Computed values

We ran GGA-PBEsol on the solute Bi on the (111) surface of Cu [Fm-3m] (unreconstructed, with the A step (close-packed, with a square microfacet), on the vicinal (557) surface with terraces 12.4 Å wide, one Bi per 7.6 Å of step, with Bi as an adatom on the terrace, in an hcp hollow) and found that its height relative to the unrelaxed terrace is 2.05 Å and its d_min(Bi-Cu) is 2.59 Å.